r2SCAN predicts that interstitial nitrogen (N(i)) in zincblende gallium arsenide (space group F-43m) (charge 0, C2v symmetry, atom: the defect's N, with 1 As and 2 Ga as neighbours) has an on-site force constant (stiffest axis, with all other atoms held) of 26.8 eV/Å², an on-site force constant (middle axis, with all other atoms held) of 22.2 eV/Å² and an on-site force constant (softest axis, with all other atoms held) of 1.02 eV/Å².
CCSD(T)//ωB97X-D3(BJ) gives the gas-phase dissociative ionization e⁻ + TiCl4(PH3) → TiCl4 + PH3⁺ + 2 e⁻ (remark: not checked against measurements; some of this molecule's thresholds have a large triples correction) a thermochemical threshold energy at 0 K of 9.96 eV.
RPBE on r²SCAN geometries gives the oxygen recoil atom in Si2N2O (disilicon dinitride oxide) (sinoite structure, c < b < a, PKA bonded to 2 Si, 200-atom supercell, 0 K, recoil along [-0.39 1 -0.21], 48° from the direction to a bonded neighbor, impact parameter 0.6 Å with the N atom 2.6 Å ahead, single trajectory, PKA energy 22.6 eV) (remark: not checked against measurements) an energy stored in the relaxed damage of 9.02 eV.
HISS + one-dimensional multiphonon theory with HSE06 coupling predicts that Si on Ga's site next to a vacancy of Ga in InGaZnO4 (space group P2/m) (with its cations ordered, net spin 1 μB at charge +1 and 0 μB at charge 0) (remark: one charge is never the lowest (negative U); other routes probably dominate; such values missed their lab check badly, and real capture can be far faster) has a direct multiphonon capture cross-section at 300 K (electron capture at charge +1) of 5.2e-17 cm².